Calculated properties

diffusion of Mg along the coincidence interface between Cu(111) and N-terminated TiN(111), matched at 4:3 surface cells, rotated by 30°, TiN strained by -2.4% and -2.4% / GGA-PBEsol (remark: the same calculation in r2SCAN missed its lab check; an idealized interface) / segregation energy from its most stable site in bulk Cu (negative if bound): -1.02 eV
Co diffusion along the Σ17 (410)[001] symmetric tilt grain boundary in fcc Cu / GGA-PBEsol (remark: the same calculation in r2SCAN missed its lab check) / segregation energy from its most stable site in bulk Cu (negative if bound): 0.00 eV
Ag diffusion along the Cu(111)/O-terminated α-quartz SiO$_{2}$(0001) coincidence interface, matched at 4:1 surface cells, rotated by 0°, SiO2 strained by 2.8% and 2.8% / GGA-PBEsol (remark: the same calculation in r2SCAN missed its lab check; an idealized interface) / segregation energy from its most stable site in bulk Cu (negative if bound): -0.42 eV
Ag diffusion along the coincidence interface of Cu(111) with bcc Ta(110), matched at 14:10 surface cells, rotated by 10.2°, Ta strained by 3.1% and -2.7% / r²SCAN (remark: this method missed its lab check; an idealized interface) / segregation energy from its most stable site in bulk Cu (negative if bound): -0.17 eV
oxygen diffusion along the CSL heterointerface of Cu(111) and Ru(0001), matched at 13:12 surface cells, rotated by 16.1°, Ru strained by -2.7% and -2.7% / GGA-PBEsol (remark: the same calculation in r2SCAN missed its lab check; an idealized interface; metastable, as the host can rebuild around the defect) / segregation energy from its most stable site in bulk Cu (negative if bound): -0.91 eV